First-principles data

Q: What does PBEsol ΔSCF on r2SCAN+rVV10 geometries give for a surface Zn atom (bonded to 3 O, and to Cl of the adsorbate; 1.3 Å below the adsorbate-free surface's top heavy atom) beside intact adsorbed AlCl3 on ZnO(0001) (wurtzite, hydroxylated, 5.6 bridging OH/nm²) (areal coverage of 0.92 per square nanometer) (remark: its lab check passed, but had no case like this; the slab has an unscreened polarization field; partly dissociated, with a bond stretched by over 18%; the slab's own field lowers the top's lines by roughly 0.2 eV against the substrate's; its calibration, in a metal, may not carry over; at best metastable, as a reacted form is lower; a bond of the surface opens)?
A: The core-level Zn 2p3/2 binding energy (from the vacuum level of the adsorbate-free surface, calibrated to one measured line) is 1024.55 eV.